DFT results

Li₂HfZn₂In (I4/mmm) by PET-OMAD-S (machine-learned potential) → E_form -0.19 eV/atom
ZrTi₂Se₆ (R3̄), (0001) biaxial strain, ε = +3% by HSE06+D3(BJ) → E(ε) − E(0) 17.63 meV/atom, mean in-plane normal stress in the tension-positive convention 4.222 GPa